The removal of one surface atom as AlF3(g) on AlN(10-10), with one F on each top Al and one H on each top N, after adsorbing 1.1 HF per nm² (0.93 nm² cell) was studied in HSE06//r2SCAN+rVV10 (remark: not checked against measurements; an upper bound), where its removal energy (at the easiest site found, with any ligands taken from the surface) equals 3.65 eV. antipolar orthorhombic (Pbca) HfO2 with La on 12.5% of the cation sites and compensating vacancies on 3.12% of the O sites (stress-free, one quasi-random Hf28La4O62 cell) was studied in r2SCAN (remark: not checked against measurements), where its shortest edge of the pseudocubic cell equals 5.072 Å, its middle edge of the pseudocubic cell equals 5.158 Å and its longest edge of the pseudocubic cell equals 5.289 Å. Within PBEsol, the band of the O-H stretch of OH bonded to Si (2 modes per cell) at the reacting site before the step O-H* + SiCl4 → O-SiCl3* + HCl on amorphous SiO2 slab bearing 4.1 OH per square nanometer of surface (cell covering 1.5 square nanometres) (remark: not checked against measurements; one small patch, and a learned potential made the glass) is found to have an infrared intensity (per cell, field normal to the surface) of 67 km/mol. A Zn atom (neighbours O at 1.91, 1.91 and 1.99 Å; nearest metal Zn at 2.91 Å; 3.92 Å from the defect) at an O vacancy (charge +2; the missing O was bonded to 2 In, 1 Ga and 1 Zn; nearest metals In at 1.9 Å, Zn at 2.0 Å, Ga at 2.4 Å, In at 2.6 Å and Zn at 3.2 Å) in amorphous In-Ga-Zn-O (In:Ga:Zn = 1:1:4) was studied in r2SCAN (remark: such values missed their lab check; a learned potential made the glass), where its quadrupole coupling C_Q of ⁶⁷Zn equals 43.9 MHz and its field-gradient asymmetry η equals 0.51.